compound, space group, functional, net magnetic moment μ [μB/atom]
BaSr2FeO5, Immm, HSE06, 0.44